DFT results

At the r2SCAN+rVV10 level, the reaction O-H* + MoO2Cl2 → O-MoO2Cl* + HCl at a full inhibitor layer of trichloro(propyl)silane (bound by Si(nPr)Cl3 + H* → SiC3H7Cl2* + HCl; 2.7 per nm²), less one molecule per cell, on amorphous Al2O3 with 7.2 OH per nm² (1.11 nm² cell) (remark: one patch of a glass that a learned potential made; the slab has a lower form) shows a reacting H-Cl distance at the transition state of 1.78 Å, a reacting Mo-O distance at the transition state of 1.97 Å, a reacting O-H distance at the transition state of 1.05 Å and a reacting Mo-Cl distance at the transition state of 2.69 Å. According to r2SCAN+rVV10, the reaction O-H* + MoO2Cl2 → O-MoO2Cl* + HCl at a full inhibitor layer of benzotriazole (bound by benzotriazole + OH* → C6H4N3* + H2O; 2.1 per nm²) on amorphous SiO2 with 4.1 OH per 100 Å² of surface (1.45 nm² surface unit cell) (remark: one patch of a glass that a learned potential made; the slab has a lower form) has a reacting H-Cl distance at the transition state of 1.53 Å, a reacting Mo-O distance at the transition state of 2.01 Å, a reacting O-H distance at the transition state (shortest of 3) of 1.06 Å, a reacting O-H distance at the transition state (longest of 3) of 1.38 Å and a reacting Mo-Cl distance at the transition state of 2.64 Å.